{"formula": "Ge2 La1 Rh3", "sg": "No. 191", "xc": "r2SCAN meta-GGA", "La-site V_zz [×10²¹ V/m²]": 12.0, "asymmetry parameter η of the La EFG tensor": 0.00, "absolute value of the nuclear quadrupole coupling constant of lanthanum [MHz]": 59.9, "highest zero-field quadrupole resonance frequency of the La nuclei [MHz]": 12.8, "Rh-site V_zz [×10²¹ V/m²]": 2.35, "asymmetry parameter η of the Rh EFG tensor": 0.79}